{"compound": "gaseous Pd(PMe3)4", "method": "PBE0-D3(BJ)", "Pd-P distance (centre to ligand) [Å]": 2.307, "intrinsic atomic orbital charge on the central Pd [e]": 0.05, "Bader charge on the central Pd [e]": -0.35}
{"compound": "gaseous Pd(PMe3)3", "method": "PBE0-D3(BJ)", "Pd-P distance (centre to ligand) [Å]": 2.288, "intrinsic atomic orbital charge on the central Pd [e]": -0.12, "Bader charge on the central Pd [e]": -0.32}
{"compound": "gaseous Pd(PF3)2", "system": "name: bis(trifluorophosphine)palladium", "method": "ωB97X-D3(BJ)", "Pd-P distance (center to ligand) [Å]": 2.213, "P-Pd-P angle [degrees]": 142}
{"compound": "gaseous Pd(PF3)⁻", "system": "doublet, anion of: (trifluorophosphine)palladium", "method": "ωB97X-D3(BJ)", "Pd-P distance [Å]": 2.080}